[r²SCAN on HSE06 geometries] wurtzite GaN, substitutional manganese on the gallium site next to substitutional boron on the gallium site, charge -1, spin 5/2, about C1 symmetry, nucleus: Ga with 4 N at 1.91 to 1.96 Å, 3.17 Å from the atom with the most spin, mean of 2 alike: quadrupole coupling eQVzz/h of ⁶⁹Ga = -10.6 MHz, net spin on the atom (in its Voronoi cell) = 0.008 electrons
[r²SCAN] amorphous In-Zn oxide (In:Zn = 2:1), In atom (bonded to 5 O; 3.77 Å from the defect) at an O vacancy (charge +2; the missing O was bonded to 2 In and 2 Zn; nearest metals Zn at 2.0 Å, In at 2.2 Å, Zn at 2.3 Å, In at 2.4 Å and In at 3.6 Å) (remark: such values missed their lab check, which had only other elements; a learned potential made the glass; includes a lasting rearrangement of the glass): quadrupole coupling C_Q of ¹¹⁵In = 185 MHz, field-gradient asymmetry η = 0.65
[r²SCAN] W (space group Pm-3n), interstitial Mn (remark: not checked against measurements): solution energy (against bulk Mn) = 5.34 eV
[DD-RSH-CAM] AlInP₂ (space group P4̄m2), arsenic interstitial (remark: a lower state may be missing; this method missed its lab check): transition level above valence band (+1/0) = 1.23 eV, transition level below conduction band (+1/0) = 1.15 eV, transition level above valence band (0/-1) = 1.61 eV, transition level below conduction band (0/-1) = 0.77 eV
[HSE06//r²SCAN+rVV10] F/GaAs(110) with 4.4 F atoms nm⁻² adsorbed on the originally clean surface, removal of one surface atom as AsF3(g), periodic surface cell, 1.35 nm² in area (remark: not checked against measurements; a rebuilt layer, which a real surface needn't reach; an upper bound): removal energy (at the easiest site found, with any ligands taken from the surface) = 4.10 eV
[LAK on r²SCAN geometries] amorphous phase of In-Ga-Zn-O with 4:2:3 cation stoichiometry, Zn atom (neighbours O at 1.89, 2.00, 2.02 and 2.03 Å; nearest metal Zn at 2.76 Å; 5.36 Å from the defect) at an O vacancy holding one H (charge 0; as H on metal; the missing O was bonded to 2 In and 2 Zn; nearest metals In at 1.9 Å, Zn at 2.2 Å, In at 2.3 Å, Zn at 2.3 Å and In at 3.3 Å) (remark: a learned potential made the glass; this form is never the stable one in HSE06): net s spin on the atom (in its PAW sphere) = 0.001 electrons, net p spin on the atom (in its PAW sphere) = 0.001 electrons, net d spin on the atom (in its PAW sphere) = 0.002 electrons
[rev-vdW-DF2] Mo(110) with no preadsorbed species, band of the antisymmetric Mo-O stretch of O bonded to three Mo (the lower in wavenumber of 2 such; one mode per cell) at the reacting site after the step OH* → O* + H* (earlier: OH is adsorbed alone), computational cell 1.1 nm² in area (remark: the product may have lower forms): mean length of the stretching bonds = 2.059 Å
[HSE06] α-quartz GeO₂, germanium vacancy, spin state with total moment 0 μB for defect charge -2 and 1 μB for defect charge -3, metastable form of the defect at charge -2 (remark: a lower electronic state was found; one charge is never the lowest (negative U); an unsure charge correction; one vibration describes it poorly; such barriers missed their lab check, and real ones can be far lower): classical capture barrier from the configuration-coordinate curves (electron capture at charge -2) = 1.16 eV, classical capture barrier from the configuration-coordinate curves (hole capture at charge -3) = 0.12 eV
[r²SCAN] Ga-Zn-O in the amorphous phase (Ga:Zn at. ratio 1:5), Zn atom (bonded to 4 O; 3.19 Å from the defect) at interstitial H (charge -1; as H on metal; nearest metals Zn at 1.7 Å, Zn at 1.7 Å, Ga at 2.9 Å, Zn at 3.2 Å and Zn at 3.2 Å) (remark: such values missed their lab check; a learned potential made the glass; usually not the lowest form at this charge): quadrupole coupling C_Q of ⁶⁷Zn = 22.3 MHz, field-gradient asymmetry η = 0.32
[r²SCAN+rVV10] non-centrosymmetric orthorhombic Pca21 Hf₀.₅Zr₀.₅O₂ with S on 1.56% of the anion positions, cell and ions relaxed to zero stress, single Hf₁₆Zr₁₆O₆₃S SQS cell (remark: not checked against measurements): lattice constant a = 5.267 Å, lattice constant b = 5.059 Å, lattice constant c = 5.070 Å
[LAK on r²SCAN geometries] amorphous phase of In-Ga-Zn-O with 2:1:3 cation stoichiometry, In atom (bonded to 5 O; 3.78 Å from the defect) at an O vacancy holding one H (charge +1; as H on metal; the missing O was bonded to 1 In, 1 Ga and 1 Zn; nearest metals Zn at 1.9 Å, In at 2.2 Å, In at 3.0 Å, Zn at 3.1 Å and Zn at 3.1 Å) (remark: such values missed their lab check, which had only other elements; a learned potential made the glass; includes a lasting rearrangement of the glass): quadrupole coupling C_Q of ¹¹⁵In = 409 MHz
[HSE06] zircon-type HfSiO₄, substitutional vanadium on the hafnium site, most stable geometry for each charge state (remark: the supercell may bias an open shell's anisotropy; not checked against measurements): slope of the formation energy with tensile biaxial strain in the (001) plane (charge 0) = 131 meV/%, slope of the formation energy with tensile strain under uniaxial stress along [100] (charge 0) = 62 meV/%